SiOH_ads on ruthenium (0001)
functional: rev-vdW-DF2
shortest Si-Ru distance (adsorbate Si, surface Ru): 2.35 Å
length of the O–H bond in the adsorbed state: 0.97 Å
length of the O–Si bond in the adsorbed state: 1.64 Å